DFT results

DFT-r2SCAN gives GdNi3Al9 [R32] a largest spin moment within a sphere of 7.12 μB, a mean spin splitting in the top 1 eV of filled states of 0.011 eV, a mean spin splitting in the bottom 1 eV of empty states of 0.010 eV, a largest spin polarisation of a current of 0.0 % and a best other order less best altermagnet of -0.1 meV per magnetic atom.
DFT-r2SCAN predicts that BaPd2Ge2 [I4/mmm] has a colour CIELAB (L*) of 82, a colour CIELAB (a*) of -4, a colour CIELAB (b*) of 19 and a colour CIELAB (C*) of 19.
DFT-r2SCAN predicts that tetragonal CuPt6Y [P4/mmm] has an elastic constant (C11) of 269 GPa, an elastic constant (C12) of 179 GPa, an elastic constant (C13) of 176 GPa, an elastic constant (C33) of 279 GPa, an elastic constant (C44) of 90.1 GPa and an elastic constant (C66) of 79.6 GPa.
r2SCAN+rVV10 gives monoclinic AlPSe4 [C2/c] a mean Bader basin volume (Al) of 6.2 Å³, a mean Bader basin volume (P) of 15.0 Å³ and a mean Bader basin volume (Se) of 36.7 Å³.
DFT-r2SCAN predicts that monoclinic Ni5Y2B4 [C2/m] has a volume of 11.8 Å³/atom.
DFT-r2SCAN predicts that tetragonal ScCmO4 [P4/mmm] has an interband ε2 (3 eV) of 2.1 and an interband ε2 (5 eV) of 2.8.
DFT-r2SCAN gives orthorhombic Sn2La3Ge2 [Immm] an electrons per atom (filled shells, Sn 5p) of 2.6, a band centre from the Fermi level (filled shells, Sn 5p) of -2.28 eV, an electrons per atom (filled shells, Ge 4s) of 1.3, a band centre from the Fermi level (filled shells, Ge 4s) of -8.80 eV, an electrons per atom (filled shells, Ge 4p) of 2.8 and a band centre from the Fermi level (filled shells, Ge 4p) of -2.99 eV.
r2SCAN shifted to the HSE06 gap predicts that orthorhombic InBi3O7 [C2221] has a computed onset above band gap of 0.13 eV, an onset of direct absorption at 10 per μm of 0.52 eV, a direct absorption at 589 nm of 19 per μm and an efficiency of an ideal solar cell 0.5 μm thick by direct absorption of 8.2 %.